DFT results

Compound  Case  Method  Remark  net rise of the CuF over the first 14.7 fs [Å]  net rise of the CuF over the first 29.21 fs [Å]  net rise of the CuF over the first 46.89 fs [Å]  net rise of the CuF over the first 64.09 fs [Å]  net rise of the CuF over the first 85.97 fs [Å]  net rise of the CuF over the first 112.09 fs [Å]
initially bare Cu(111), then modified (added F: 9.1 per nm²)  recoil ejection of CuF from the surface, kick along the outward normal to the group CuF as a whole with ligands that it shared with its neighbours, which has 9 Cu-Cu, 1 Cu-F and 2 F-Cu bonds to the surface and whose Cu lies 1.33 Å below the highest atom, 0.66 nm² cell at 0 K, one trajectory after a recoil of 6.213 eV  r2SCAN molecular dynamics  may be off, as the trajectory didn't conserve energy well  0.540  1.03  1.56  2.01  2.53  3.05